ωB97M-V/SMD//B3LYP-D4 with no outer waters run on [Zr(H2PO4)2(H2O)6]2+ in water, square antiprismatic, singlet, ligand bound by 2 phosphoryl O, protonated at phosphoryl O ×4; ligand, in any protonation state: phosphate finished: lowest Wiberg bond order from Zr to the ligand's phosphoryl O = 0.62, WBI_max(Zr–O_P), ligand phosphoryl O = 0.68, smallest WBI between Zr and a coordinated water molecule = 0.33, maximum Zr–OH₂ Wiberg bond index = 0.40